First-principles data

amorphous HfO2 surface with an OH density of 6.7 nm⁻², reaction O-H* + HfCl4 → O-HfCl3* + HCl at a full inhibitor layer of butyltrihydroxysilane (bound by Si(nBu)(OH)3 + OH* → SiC4H11O3* + H2O; 4.2 per nm²), less one molecule per cell,, lateral cell area: 1.19 nm² | ωB97M-V//r2SCAN+rVV10 (remark: not checked against measurements; from a constrained structure, not a true saddle; one patch of a glass that a learned potential made; the reference layer relaxed to a lower form) | transition-state energy (relative to the separated reactants): -0.83 eV | activation barrier (from the adsorbed state): 0.94 eV | shift of the transition-state energy by the inhibitor (inhibited less uninhibited surface, each at its best site): 0.77 eV